Formula; Case; Method; Result
transition structure for Mo(BCl2O)Cl4 formation by gas-phase addition of BCl3 to MoOCl3; multiplicity 2, step 1 of 2; ωB97X-D3(BJ); "B-Cl distance (bond that the reaction breaks) 1.85 Å; B-Cl Mayer bond order (bond that the reaction breaks) 0.95; Mo-Cl distance (bond that the reaction forms) 2.65 Å; Mo-Cl Mayer bond order (bond that the reaction forms) 0.42; B-O distance (bond that the reaction forms) 1.96 Å; B-O Mayer bond order (bond that the reaction forms) 0.37"
transition state of the gas-phase ligand exchange MoCp2Cl2 + BH3 → MoHCp2Cl + BH2Cl; on the singlet surface; ωB97X-D3(BJ); "B-Cl distance (forming bond) 1.92 Å; B-Cl Mayer bond order (forming bond) 0.84"
transition state for the gas-phase protolysis reaction BCl3 + CH3SH → BCl2SCH3 + HCl; on the singlet surface; ωB97X-D3(BJ); "B-Cl distance (breaking bond) 2.24 Å; B-Cl Mayer bond order (breaking bond) 0.59; H-S distance (breaking bond) 1.65 Å; H-S Mayer bond order (breaking bond) 0.43; B-S distance (forming bond) 1.91 Å; B-S Mayer bond order (forming bond) 0.98"
the transition state of the gas-phase ligand exchange GeH2Cl2 + BH3 → GeH3Cl + BH2Cl; singlet path; ωB97X-D3(BJ); "B-Cl distance (forming bond) 1.99 Å; B-Cl Mayer bond order (forming bond) 0.71"
intermediate formed when WO2Cl2 undergoes gas-phase ligand exchange with BBr3 to yield WO2BrCl and BBr2Cl; singlet, whose only reacting bonds are the old W-Cl and the new W-Br, off the path; ωB97X-D3(BJ); "B-Cl distance (bond that the reaction forms) 3.41 Å; B-Cl Mayer bond order (bond that the reaction forms) 0.00"
product complex (PC) for the ligand exchange VCl4(g) + BH3(g) → VHCl3(g) + BH2Cl(g); total electron spin 1/2; ωB97X-D3(BJ); "B-Cl distance (bond that the reaction forms) 1.84 Å; B-Cl Mayer bond order (bond that the reaction forms) 1.00"